DFT results

elementary step RuCl₂(CO)₃* → RuCl₂(CO)₂* + CO* on Ru(0001) at an Si precoverage of 11.8 nm⁻², 1.02 nm² cell; rev-vdW-DF2 (remark: the layer has a lower arrangement that the search missed; the barrier may be too high, as the path starts above the reactants' lowest state; the surface itself rearranges; the layer rearranges into a lower form than its reference); Ru-C bond length in the transition state (breaking bond) 2.87 angstrom; imaginary frequency of the transition state (magnitude, rigid slab) 123 cm^-1; net QTAIM charge on the adsorbate in the transition state -1.60 e; ZPE correction to Ea,fwd -0.04 eV